DFT results

the sublimation Hg2(S2CNEt2)4(s) → Hg2(S2CNEt2)4(g) (molecular crystal, space group P21/c, 2 formula units per primitive cell) was studied in r2SCAN-D4//rev-vdW-DF2 (remark: the same calculation in rev-vdW-DF2 missed its lab check on differences between like compounds), where its magnitude of the static lattice energy (vibrations neglected) equals 229.5 kJ mol⁻¹, its sublimation enthalpy at 298 K from the static energy with a −2RT correction equals 224.6 kJ mol⁻¹ and its D4 London dispersion contribution to the sublimation energy (no vibrations) equals 135.3 kJ mol⁻¹.
Within rev-vdW-DF2, solid Fe(C8H10O4)(CO)3 (C8H10O4 has SMILES C=C(C(=C)C(=O)OC)C(=O)OC) (molecular crystal, space group P21/c, 4 formula units per primitive cell) (remark: this method missed its lab check on differences between like compounds; this functional's sublimation energies depend on the pseudopotentials) is found to have a magnitude of the static lattice energy (vibrations neglected) of 113.8 kJ mol⁻¹, a heat of sublimation at 298 K of 107.6 kJ mol⁻¹, an intermolecular cohesive energy (molecules fixed in their crystal conformation) of 119.0 kJ mol⁻¹ and an energy change on relaxing an isolated molecule from its crystal geometry of -5.2 kJ mol⁻¹.
Within PBE0-D4//rev-vdW-DF2, Mn(C11H12N)(CO)3 (solid) (molecular crystal, space group P-1, 2 formula units per primitive cell) (remark: the same calculation in rev-vdW-DF2 missed its lab check on differences between like compounds) is found to have a magnitude of the static lattice energy (vibrations neglected) of 100.9 kJ mol⁻¹, a heat of sublimation at 298 K of 95.8 kJ mol⁻¹ and a D4 London dispersion contribution to the sublimation energy (no vibrations) of 107.5 kJ mol⁻¹.
Within PBE0-D4//rev-vdW-DF2, solid Ru(C10H18N2P)(C5Me5) (C10H18N2P has SMILES CC(C)(C)c1n[n-]c(C(C)(C)C)p1) (molecular crystal, space group C2/c, 4 formula units per primitive cell) (remark: the same calculation in rev-vdW-DF2 missed its lab check on differences between like compounds) is found to have a magnitude of the static lattice energy (vibrations neglected) of 108.4 kJ mol⁻¹, a sublimation enthalpy at 298 K from the static energy with a −2RT correction of 103.5 kJ mol⁻¹ and a D4 London dispersion contribution to the sublimation energy (no vibrations) of 120.2 kJ mol⁻¹.
solid Re(C5H4I)(CO)3 (C5H4I has SMILES Ic1cc[cH-]c1) (molecular crystal, space group P212121, 4 formula units per primitive cell) was studied in rev-vdW-DF2 (remark: this method missed its lab check on differences between like compounds; this functional's sublimation energies depend on the pseudopotentials), where its magnitude of the static lattice energy (vibrations neglected) equals 100.9 kJ mol⁻¹, its heat of sublimation at 298 K equals 95.7 kJ mol⁻¹, its intermolecular cohesive energy (molecules fixed in their crystal conformation) equals 102.2 kJ mol⁻¹ and its energy change on relaxing an isolated molecule from its crystal geometry equals -1.3 kJ mol⁻¹.
solid Cr(C9H10S)(CO)3 (C9H10S has SMILES CC1SCc2ccccc21) (molecular crystal, space group P21, 2 formula units per primitive cell) was studied in rev-vdW-DF2 (remark: this method missed its lab check on differences between like compounds; this functional's sublimation energies depend on the pseudopotentials), where its magnitude of the static lattice energy (vibrations neglected) equals 119.6 kJ mol⁻¹, its heat of sublimation at 298 K equals 114.1 kJ mol⁻¹, its intermolecular cohesive energy (molecules fixed in their crystal conformation) equals 123.6 kJ mol⁻¹ and its energy change on relaxing an isolated molecule from its crystal geometry equals -4.0 kJ mol⁻¹.
Within r2SCAN-D4//rev-vdW-DF2, solid Os(C5Me5)H5 (molecular crystal, space group P21212, 4 formula units per primitive cell) (remark: the same calculation in rev-vdW-DF2 missed its lab check on differences between like compounds) is found to have a magnitude of the static lattice energy (vibrations neglected) of 84.2 kJ mol⁻¹, a heat of sublimation at 298 K of 78.5 kJ mol⁻¹ and a D4 London dispersion contribution to the sublimation energy (no vibrations) of 51.3 kJ mol⁻¹.
Within r2SCAN-D4//rev-vdW-DF2, the sublimation Er2(C2H12B2N)6(s) → Er2(C2H12B2N)6(g) (C2H12B2N has SMILES [BH3-][N+]([BH3-])(C)C) (molecular crystal, space group Pna21, 4 formula units per primitive cell, an ordered model of a disordered crystal) (remark: the same calculation in rev-vdW-DF2 missed its lab check on differences between like compounds) is found to have a magnitude of the static lattice energy (vibrations neglected) of 168.5 kJ mol⁻¹, a sublimation enthalpy at 298 K from the static energy with a −2RT correction of 163.5 kJ mol⁻¹ and a D4 London dispersion contribution to the sublimation energy (no vibrations) of 113.0 kJ mol⁻¹.
solid Os(C14H20Si2) (C14H20Si2 has SMILES C[Si](C)(c1ccc[cH-]1)[Si](C)(C)[c-]1cccc1) (molecular crystal, space group P21/c, 4 formula units per primitive cell) was studied in r2SCAN+rVV10//rev-vdW-DF2 (remark: the same calculation in rev-vdW-DF2 missed its lab check on differences between like compounds), where its magnitude of the static lattice energy (vibrations neglected) equals 121.1 kJ mol⁻¹ and its sublimation enthalpy at 298 K from the static energy with a −2RT correction equals 116.2 kJ mol⁻¹.
solid Os(tmeda)(acac)2 (molecular crystal, space group P-1, 2 formula units per primitive cell, hypothetical packing copied from the Ru analogue) was studied in PBE0-D4//rev-vdW-DF2 (remark: the same calculation in rev-vdW-DF2 missed its lab check on differences between like compounds), where its magnitude of the static lattice energy (vibrations neglected) equals 116.0 kJ mol⁻¹, its sublimation enthalpy at 298 K from the static energy with a −2RT correction equals 111.1 kJ mol⁻¹ and its D4 London dispersion contribution to the sublimation energy (no vibrations) equals 131.1 kJ mol⁻¹.
Within r2SCAN+rVV10//rev-vdW-DF2, the sublimation Ce2(OtBu)8(s) → Ce2(OtBu)8(g) (molecular crystal, space group P21/c, 2 formula units per primitive cell) (remark: the same calculation in rev-vdW-DF2 missed its lab check on differences between like compounds) is found to have a magnitude of the static lattice energy (vibrations neglected) of 169.4 kJ mol⁻¹ and a heat of sublimation at 298 K of 166.8 kJ mol⁻¹.
solid In(C13H30N3S)(Me)2 (C13H30N3S has SMILES CC(C)(C)N=S(C)(=NC(C)(C)C)[N-]C(C)(C)C) (molecular crystal, space group P21/c, 8 formula units per primitive cell, hypothetical packing copied from the Al analogue, an ordered model of a disordered crystal) was studied in r2SCAN-D4//rev-vdW-DF2 (remark: the same calculation in rev-vdW-DF2 missed its lab check on differences between like compounds; the real compound may be bridged, and far less volatile), where its magnitude of the static lattice energy (vibrations neglected) equals 99.1 kJ mol⁻¹, its sublimation enthalpy at 298 K from the static energy with a −2RT correction equals 94.1 kJ mol⁻¹ and its D4 London dispersion contribution to the sublimation energy (no vibrations) equals 69.1 kJ mol⁻¹.
Within r2SCAN+rVV10//rev-vdW-DF2, the sublimation 1/2 In2(tBu)4(C2H6NO)2(s) → InC10H24NO(g) (C2H6NO has SMILES CN(C)[O-]) (molecular crystal, space group P-1, 2 formula units per primitive cell, hypothetical packing copied from the Ga analogue) (remark: the same calculation in rev-vdW-DF2 missed its lab check on differences between like compounds; the real compound may be bridged, and far less volatile) is found to have a magnitude of the static lattice energy (vibrations neglected) of 158.7 kJ mol⁻¹ and a sublimation enthalpy at 298 K from the static energy with a −2RT correction of 153.7 kJ mol⁻¹.
Within r2SCAN-D4//rev-vdW-DF2, solid Os(C5Me5)(C11H11) (C11H11 has SMILES Cc1ccc(C)[c-]2cccc12) (molecular crystal, space group P21/c, 4 formula units per primitive cell, hypothetical packing copied from the Ru analogue) (remark: the same calculation in rev-vdW-DF2 missed its lab check on differences between like compounds) is found to have a magnitude of the static lattice energy (vibrations neglected) of 109.8 kJ mol⁻¹, a sublimation enthalpy at 298 K from the static energy with a −2RT correction of 104.8 kJ mol⁻¹ and a D4 London dispersion contribution to the sublimation energy (no vibrations) of 77.8 kJ mol⁻¹.
Within rev-vdW-DF2, solid Lu(C13H28N3)(C5H5)2 (C13H28N3 has SMILES CC(C)N=C([N-]C(C)C)N(C(C)C)C(C)C) (molecular crystal, space group P21/c, 4 formula units per primitive cell, hypothetical packing copied from the Y analogue) (remark: this method missed its lab check on differences between like compounds; this functional's sublimation energies depend on the pseudopotentials) is found to have a magnitude of the static lattice energy (vibrations neglected) of 144.1 kJ mol⁻¹, a sublimation enthalpy at 298 K from the static energy with a −2RT correction of 139.1 kJ mol⁻¹, an intermolecular cohesive energy (molecules fixed in their crystal conformation) of 149.2 kJ mol⁻¹ and an energy change on relaxing an isolated molecule from its crystal geometry of -5.1 kJ mol⁻¹.
solid Pb(C12H28NP2Te2)2 (C12H28NP2Te2 has SMILES CC(C)P(=[Te])(N=P([Te-])(C(C)C)C(C)C)C(C)C) (molecular crystal, space group C2/c, 4 formula units per primitive cell) was studied in r2SCAN+rVV10//rev-vdW-DF2 (remark: the same calculation in rev-vdW-DF2 missed its lab check on differences between like compounds), where its magnitude of the static lattice energy (vibrations neglected) equals 233.0 kJ mol⁻¹ and its sublimation enthalpy at 298 K from the static energy with a −2RT correction equals 228.1 kJ mol⁻¹.